Simulation summary

GeBi2Se4 in #160, two-dimensional structure, 1 layer / TPSS (remark: doubtful: it includes the strain energy of another functional's geometry) / enthalpy of formation -0.35 eV per atom
Sc5RuPd4 in #123, neutral vacancy on the Pd sublattice (VPd) (site 2 of 2), 40-atom cell / r²SCAN / electronic density of states near the Fermi level (within about 0.4 eV) 0.577 states/eV per atom
IrRh3Cu3 in #176, (0001) slab, 6.5 Å film / r²SCAN / work function φ 5.10 eV
Hf2Zr7 in P-62m, Ti substituting for Zr (11-fold site), 1 in 21 / PBEsol+DMFT / maximum dynamically screened moment of a d shell in the paramagnetic state 0.188 Bohr magnetons / largest instantaneous d-shell magnetic moment 1.657 Bohr magnetons
HfTiP in #157, Sc-for-Hf substitution (ScHf), 1 in 9 / HSE / electronic density of states near the Fermi level (within about 0.4 eV) 0.517 states/eV per atom
YZrP2 in #166, (10-10) slab, 5.5 Å film / PET-OMat-S (machine-learned potential) / surface energy σ 1.68 J/m2
BaTiO3 in #20, Ca-for-Ba substitution (CaBa) (site 1 of 2), 1 in 6 / GGA-PBEsol / ΔE_sub 0.58 eV
Sr4Cu4Si3Ge5 in #8 / GAM (remark: doubtful: it includes the strain energy of another functional's geometry) / enthalpy of formation -0.06 eV per atom
Ag2In2Te3Se in C2 / r²SCAN / average bond length from Te to its 4 closest atoms 2.802 Å / average bond length from Se to its 4 closest atoms 2.654 Å
Mg3Y3Ag2Zn in #157, neutral Zn on the Ag site (ZnAg), 27-atom cell / HSE12 / electronic density of states near the Fermi level (within about 0.4 eV) 0.537 states/eV per atom
orthorhombic Cu3Ge, (100) slab, 10.4 Å film / PET-OMat-S (machine-learned potential) / surface energy σ 0.96 J/m2
RhAsS in P213 / HSEsol / computed min. direct gap 2.252 eV
chalcopyrite CuGaS2 in I-42d, Sn substituting for Ga, 1 in 8 / r²SCAN / a 5.351 Å / unit-cell edge length c 10.66 Å / average distance from the dopant site to its 4 nearest neighbors 2.567 Å / volume change per atom 2.604 %
NbRuAu in Cmcm / GGA-PBEsol / electronic density of states near the Fermi level (within about 0.4 eV) 0.565 states/eV per atom
TiCuGeSi in P4/nmm, neutral Si vacancy, 32-atom cell / HSEsol / electronic density of states near the Fermi level (within about 0.4 eV) 0.378 states/eV per atom
BaCo2F6 in #162, (11-20) slab, 5.3 Å film / r2SCAN+rVV10 / net magnetic moment μ 0.67 Bohr magnetons per atom
HfZr3Ir4Sb4 in #111 / HSE / computed electronic band gap 0.00 eV
Ag3PSe4 in #31, Te-for-P substitution (TeP), 1 in 4 / HSE / computed largest spacing between adjacent energy levels near the Fermi level 1.356 eV / computed energy separation between the highest filled and lowest empty states 0.000 eV
TiPd5Si in P4/mmm, neutral Ti-on-Pd antisite (12-fold site), 28-atom cell, from the pure elements / r2SCAN+SOC (remark: doubtful: it includes the strain energy of another functional's geometry) / energy of formation 1.17 eV
HfTi9Ge6 in #149 / HSE / electronic density of states near the Fermi level (within about 0.4 eV) 0.441 states/eV per atom
ScTi2PtN in I4/mcm / r²SCAN / electronic density of states near the Fermi level (within about 0.4 eV) 0.499 states/eV per atom
Na2AuSn3 in P63/mmc / PET-OMat-S (machine-learned potential) / enthalpy of formation -0.29 eV per atom
La2MnGaO6 in #148 / CHGNet 0.3.0 (machine-learned potential) / volume per atom 12.4 Å3/atom
BaSrZrTaO6 in #216 / GGA-PBEsol / electronic density of states near the Fermi level (within about 0.4 eV) 0.186 states/eV per atom / arithmetic mean of the Voigt and Reuss shear moduli 87.84 GPa / Young's modulus (Voigt–Reuss–Hill average) 226.4 GPa / maximum zone-centre vibrational frequency of the computational cell 791.9 1/cm / isotropic Poisson ratio (VRH) 0.289 / polycrystalline longitudinal sound velocity 6.433 km s⁻¹